crystal & space group & system & theory & remark & surface energy [J/m2] \\
\hline
Cu3Sn & P63/mmc & (11-20) surface, t_film = 11.0 Å & r2SCAN+SOC & doubtful: it includes the strain energy of another functional's geometry & 1.11 \\
CaIrGaAl & R3m & (11-20) surface, t_film = 17.1 Å & MACE-MPA-0 (machine-learned potential) & - & 0.99 \\